At the DFT (r2SCAN) level, Rb2CaCd2Te4 (space group C2/m) shows a Rb-site bond length averaged over the 10 nearest neighbours of 3.927 angstrom.
At the DFT (r2SCAN) level, RbVBr6 (space group C2/m) shows a Rb-site bond length averaged over the 10 nearest neighbours of 3.675 angstrom.